First-principles data

PBEsol on HSE06 geometries gives an oxygen monovacancy next to aluminum-site magnesium (V(O)–Mg(Al)) in alpha-aluminum(III) oxide [R3̄c] (charge 0, spin 1/2, about C1 symmetry, nucleus: Al with 5 O at 1.84 to 1.96 Å, with the most spin) a ²⁷Al CQ of 5.70 MHz and a net unpaired spin inside the atomic Voronoi polyhedron of 0.243 electrons.